DFT results

Task: estimate the r²SCAN+rVV10 result for SF6 adsorbed on fluorinated β-Ga2O3(010), with 2.9 terminal F and 8.7 bridging F per nm² (coverage 0.73 per nm², intact) (remark: not checked against measurements; the surface is metastable, as it has a lower form).
Answer: adsorption energy, defined as E(adsorbate/surface) − E(surface) − E(free adsorbate) -0.47 eV